First-principles data

crystal & symmetry & functional & remark & energy of mixing from MgZn2Se2Te and MgCd2Se2Te in the Cm structure [meV/atom] \\
\hline
Mg$_2$ZnCd$_3$Se$_4$Te$_2$ & P1 & vdW-DF-cx & doubtful: it includes the strain energy of another functional's geometry & 1.022 \\